Calculated properties

amorphous mixed oxide of indium, gallium and zinc in the atomic proportions 1:2:1, O atom (bonded to 1 In, 1 Ga and 1 Zn; 3.60 Å from the defect) at an O vacancy (charge +2; the missing O was bonded to 2 Ga and 1 Zn; nearest metals Zn at 2.2 Å, Ga at 2.3 Å, Ga at 2.3 Å, Ga at 3.0 Å and Ga at 3.2 Å) by HSE06 on r2SCAN geometries (remark: such values missed their lab check; a learned potential made the glass) => ¹⁷O quadrupolar coupling constant C_Q 4.55 MHz
the reaction CH3N* → CH2N* + H* on Hf/N-terminated HfN(100) by harmonic transition-state theory on RPBE//rev-vdW-DF2 (remark: the program warned about an electronic state) => log10(kf/s⁻¹) at 200 °C 5.7, log10(kf/s⁻¹) at 300 °C 6.9, log10(kf/s⁻¹) at 400 °C 7.7, lg(k_rev/s⁻¹) at 300 °C, site-normalised, unit coverages 6.5
free-standing (001) slab of tetragonal (P42/nmc) Hf0.5Zr0.5O2 with 7 cation layers, bare slab with cations ordered in alternating Hf and Zr planes, Miller indices for a 3.6 × 3.6 × 5.2 Å cell by r2SCAN+rVV10 (remark: not checked against measurements; the k-mesh can miss a band edge) => electron affinity measured from the bulk EC to the mean of the two surface vacuum levels 3.44 eV
model native oxide of Cu: Cu2O(100), bridging OH coverage 5.6 per nm², reaction O-H* + Ru(EtCp)2 → O-Ru(EtCp)* + EtCpH (Ru(EtCp)2 = bis(ethylcyclopentadienyl)ruthenium), A = 1.43 nm² per cell by r2SCAN+rVV10 (remark: this method missed its lab check on barriers) => Ea from the adsorbed state 2.15 eV, energy of the transition state with respect to the separated reactants 1.04 eV
CuHf4P (P4/mcc), crystal structure from r2SCAN by r2SCAN + spin-orbit coupling => resistivity–mean free path product for transport along a, constant-λ approximation 21.0 ×10⁻¹⁶ Ω m², (ρ₀λ)_c, constant mean free path 14.2 ×10⁻¹⁶ Ω m², ρλ (constant λ, from direction-averaged σ) 18.1 ×10⁻¹⁶ Ω m²
reaction CH3N(CH3)CH2CHN(CH3)CH3* + O* → CH3N(CH3)CHCHN(CH3)CH3* + OH* on the Co(0001) surface by RPBE//rev-vdW-DF2 => transition-state energy relative to the separately adsorbed reactants 1.34 eV
alpha-quartz SiO2, fluorine-hydrogen pair (F_i–H_i), μ_tot(q = +1) = 1 μB, μ_tot(q = 0) = 0 μB, q = +1 in a metastable atomic configuration by DD-r2SCAN (remark: such values missed their lab check) => vertical PL energy, conduction band electron captured by the defect at q = +1 6.99 eV, vertical excitation energy from the VBM to the defect level, initial charge state +1 3.59 eV
graphite(0001), one impact of a neutral 48 eV Ar atom, incident along the normal, aimed at a point 0.1 Å from the middle of the widest gap between the top atoms, on a line that passes 1.32 Å from C at the top and 1.36 Å from C at the top, slab at 0 K, depths below the host's highest atom, negative above it by r2SCAN molecular dynamics (remark: one trajectory, not a mean) => E_kin of the slab at 0.9 fs 0.00 eV, E_kin of the slab at 5.1 fs 0.00 eV, E_kin of the slab at 9.5 fs 0.05 eV, E_kin of the slab at 14.2 fs 1.40 eV, E_kin of the slab at 16.4 fs 3.70 eV, E_kin of the slab at 22.6 fs 13.53 eV
4H-SiC (P63mc), niobium-for-silicon substitution (Nb_Si), 1×10²⁰ cm⁻³ defects of charge +1 on quasi-cubic Si sites of the 4H lattice, mean over crystal directions, ignoring scattering by free carriers by r2SCAN + T-matrix and Boltzmann transport (remark: this method missed its lab check on dopants that give free carriers; the defect's scattering is probably a little low) => reduction in lattice thermal conductivity at 300 K 60 %, thermal resistivity increment ΔW (300 K) 3.5 m K/kW
the reaction CNH2* → NH2* + C* on Si-terminated tetragonal WSi2(112) by r2SCAN+rVV10//rev-vdW-DF2 (remark: the same calculation in rev-vdW-DF2 missed its lab check; the surface itself rearranges) => Ea from the adsorbed reactant 1.00 eV
chlorine transfer from adsorbed SiCl2I2 to the Si-terminated (10-11) surface of hexagonal MoSi2 to form adsorbed SiClI2 by harmonic transition-state theory on optB88-vdW//rev-vdW-DF2 (remark: the same calculation in rev-vdW-DF2 missed its lab check on barriers; an earlier saddle may be higher) => log10(kf/s⁻¹) at 200 °C 8.1, log10(kf/s⁻¹) at 300 °C 9.0, log10(kf/s⁻¹) at 400 °C 9.6, log10 of the reaction probability per gas-surface collision at 300 °C -2.0
gaseous SiHBr2I, name: dibromoiodosilane by ωB97M-V//ωB97X-D3(BJ) => I 5p contribution to the orbital from which the electron is removed in vertical ionisation 83 %, Br 4p contribution to the orbital from which the electron is removed in vertical ionisation 16 %, √⟨r²⟩ of the orbital emptied upon vertical ionization 2.0 Å
bare copper(111), reaction [C4H9S]* + Ru(dmbd)(CO)3 → [C4H9S]Ru(dmbd)(CO)2* + CO (Ru(dmbd)(CO)3 = tricarbonyl(2,3-dimethylbutadiene)ruthenium) at a full inhibitor layer of butanethiol (bound by BuSH → C4H9S* + ½ H2; 6.1 per nm²), 1.48 nm² supercell, gas pressure 10 Pa by transition-state theory on optB88-vdW//r2SCAN+rVV10 (remark: not checked against measurements; from a constrained structure, not a true saddle; with estimated vibrations) => log10 of the first-order rate constant for reaction of the adsorbed species, in s⁻¹, at 250 °C -61.2
AlN(0001) with every outermost Al singly capped (NH2:NH3 = 3:1), after adsorptive uptake of 1.0 HF nm⁻², surface area of 1.00 nm² per cell by rev-vdW-DF2//r2SCAN+rVV10 (remark: the polar slab has an unscreened field) => ΔE_vac vs. the unmodified surface (referenced to the potential deep in the slab) 0.02 eV
parallel heterobilayer of ZrSe2 on GaSe with AbbA BcA stacking, stacking notation starts at the bottom, capitals mark anions, common in-plane lattice imposed on the layers by LDA (remark: not checked against measurements) => absolute VBM position (referenced to the vacuum above) -5.689 eV, E_CBM − E_vac (top side) -5.458 eV
H/Si(001)-(2×1), H-covered everywhere but the reaction site, reaction GaCl3(g) → GaCl2* + Cl* (dissociative adsorption) at the two atoms of one dimer (bare Si and bare Si), A = 2.36 nm² per surface cell by r2SCAN+rVV10 => r(Ga-Si), bond formed, in the product geometry 2.37 Å, r(Cl-Si), bond formed, in the product geometry 2.11 Å
hydroxylated monoclinic HfO2(001), with 7.6 bridging OH per nm², band of the bend of OH bonded to three Hf (mixed with the bend of OH bonded to two Hf; the higher in wavenumber of 2 such; one mode per cell) at the reacting site after the step O-H* + HfCl4 → O-HfCl3* + HCl, 1.1 nm² cell by r2SCAN+rVV10 (remark: the product may have lower forms) => relative weight of the specified vibration in the band 72 %
gas-phase dissociation SiMe2Cl → SiMe2 + Cl by ωB97M-V//ωB97X-D3(BJ) (remark: not checked against measurements) => bond dissociation energy (BDE) at 0 K 3.69 eV
amorphous GaF3, reaction Ga(acac)* + F* + Hacac(g) → Ga(acac)2* + HF(g) at a top Ga atom (originally bonded to 5 F), surface area of 1.39 nm² per cell by HSE06-D3(BJ)//r2SCAN+rVV10 (remark: not checked against measurements; a state may be metastable; one site of one small amorphous model) => ΔE_rxn for the ligand-uptake step -0.16 eV
amorphous GaZnO_x (Ga/Zn = 1/1), Zn atom (neighbours O at 1.88, 1.94 and 1.95 Å; nearest metal Zn at 2.82 Å; 2.14 Å from the defect) at an O vacancy (charge +1; the missing O was bonded to 4 Zn; nearest metals Zn at 1.9 Å, Zn at 1.9 Å, Zn at 2.1 Å, Zn at 2.8 Å and Ga at 3.3 Å) by LAK on r2SCAN geometries (remark: a learned potential made the glass; this form is never the stable one in HSE06) => s-projected atomic spin population (PAW sphere) 0.002 electrons, atomic p spin population (PAW sphere) 0.005 electrons, local d spin magnetization in the PAW sphere 0.011 electrons
adsorbed CH3N(C)CH2 on the Ni-terminated (100) surface of δ-Ni2Si (axis convention b < a < c) by rev-vdW-DF2 => net charge of the adsorbed species by Bader analysis -0.42 e, work function change upon adsorption at one adsorbate per 1.05 nm² -0.53 eV, highest unscaled harmonic adsorbate frequency ω_max 3062 1/cm
TiSi (Pnma), silicon-on-titanium antisite (Si_Ti) by r²SCAN => Ω_rel (supercell size: 192 sites) 2.5 Å^3, shortest defect–Si distance 2.28 Å, off-center displacement of the Si defect atom 0.58 Å, net atomic charge of the Si defect atom from Bader analysis -0.13 e
the gas-phase reaction In(NH2) → In + NH2 by a collision-limit estimate on ωB97M(2)//PBE0-D3(BJ) (remark: not checked against measurements; spin-orbit coupling is treated only roughly) => upper bound on log10(k∞/s⁻¹) at 200 °C -17.9, upper bound on log10(k∞/s⁻¹) at 300 °C -12.1, upper bound on log10(k∞/s⁻¹) at 400 °C -8.0
cleavage of the Si–N bond by aqueous HF2⁻ in the Si(CH3)(OH)2-NHSiH3 cluster model of SiCN, 3 additional explicit H₂O, etchant at 1 mol L⁻¹, associative reaction path by ωB97M-V/SMD//B3LYP-D4 (remark: this method missed its lab check; ωB97M-V's Si-N barriers are far below those from measured etch rates) => in vacuo electronic energy contribution to the free energy of activation at 25 °C 37.1 kJ/mol, continuum solvation component of the Gibbs free energy barrier at 25 °C -46.1 kJ/mol, vibrational zero-point term in the activation Gibbs energy at T = 25 °C 18.1 kJ/mol, thermal enthalpy contribution to the Gibbs free energy of activation at 25 °C -1.1 kJ/mol, −TΔS‡ at 25 °C 55.1 kJ/mol
amorphous InGaZnO4 with 6.9 OH per nm², surface Ga atom (bonded to 4 O, and to N of the adsorbate; 0.6 Å below the adsorbate-free surface's top heavy atom) beside intact adsorbed Ta(NMe2)5, coverage 0.86 per nm² by r2SCAN ΔSCF on r2SCAN+rVV10 geometries (remark: its lab check passed, but had no case like this; one small patch, and a learned potential made the glass; the surface is metastable, as it has a lower form; at best metastable, as a reacted form is lower) => XPS chemical shift of Ga 2p3/2 from the substrate component 0.13 eV, Ga 2p3/2 CLS in the initial-state approximation, relative to the substrate peak -0.04 eV, screening component of the substrate-referenced gallium 2p3/2 binding-energy shift 0.17 eV
CaF2(111), reaction Ca(CH3)2* → Ca vacancy + Ca(CH3)2(g) at a top Ca atom (originally bonded to 7 F), 1.52 nm² cell by r2SCAN+rVV10 (remark: not checked against measurements) => desorption energy of the volatile etch product 5.73 eV
a-Ta2O5 with an OH site density of 4.7 sites/nm², MoOCl4 adsorbed, A = 1.27 nm² per cell by HSE06-D3(BJ)//r2SCAN+rVV10 (remark: not checked against measurements; includes a surface proton's move; one patch of a glass that a learned potential made; the slab has a lower form) => adsorption energy of the intact molecule, negative when bound -1.84 eV
amorphous In-Ga-Zn oxide (In:Ga:Zn = 1:3:2), H atom (neighbours Zn at 1.87 Å (which has 3 O), In at 1.95 Å (5 O); nearest O at 2.68 and 2.70 Å) at interstitial H (charge -1; as H on metal; nearest metals Zn at 1.9 Å, In at 1.9 Å, Ga at 2.6 Å, In at 2.8 Å and Zn at 2.8 Å) by LAK on r2SCAN geometries (remark: such values missed their lab check, which had only other elements; a learned potential made the glass; usually not the lowest form at this charge; includes a lasting rearrangement of the glass) => ²H quadrupole coupling C_Q (eQV_zz/h) 0.039 MHz, EFG asymmetry parameter η 0.03
gaseous Mo(PMe3), name: (trimethylphosphine)molybdenum by ωB97M-V//ωB97X-D3(BJ) (remark: a ground state's spin is unsure) => septet → quintet electronic energy change ΔEel 0.07 eV
amorphous mixed oxide of indium, gallium and zinc in the atomic proportions 2:1:1, O atom (bonded to 2 In and 1 Ga; 2.74 Å from the defect) at an O vacancy (charge 0; the missing O was bonded to 2 Ga and 1 Zn; nearest metals Zn at 1.5 Å, Ga at 1.6 Å, Ga at 2.3 Å, Ga at 2.5 Å and Ga at 3.4 Å) by r²SCAN (remark: not checked against measurements; a learned potential made the glass; with the core hole its sign may differ) => initial-state O 1s core-level shift (CLS) from the mean O binding energy in the defect-free film -0.33 eV, initial-state O 1s core-level binding energy shift relative to the same atom in the defect-free structure 0.31 eV
the Al vacancy on Al-terminated C15 Al2Lu(111), ideal cut, lowest-energy termination by r2SCAN + transition-state theory with r2SCAN vibrations (remark: this method missed its lab check on pure metals' adatoms) => log₁₀(Dd / cm² s⁻¹) at 300 °C -8.6, log10(δD_s / cm³ s⁻¹) at 100 °C, stoichiometric crystal -33.5, log10(δD_s / cm³ s⁻¹) at 300 °C, stoichiometric crystal -24.9, log10(δD_s / cm³ s⁻¹) at 400 °C, stoichiometric crystal -22.5
the gas-phase dissociative ionization e⁻ + CrOCl3 → CrOCl2⁺ + Cl + 2 e⁻ by PBE0-D3(BJ)//ωB97X-D3(BJ) (remark: not checked against measurements) => thermodynamic threshold energy at 0 K 12.71 eV